We ran r2SCAN+rVV10 on the (110) orthorhombic Na5AsS4Br2 surface in Amm2 and found that its surface energy is 0.3 J/m2.

We ran strained cells' stresses (r2SCAN+rVV10) on Rb3SeS2 in P-62m and found that its longitudinal modulus, as AMSET was given it is 29 GPa.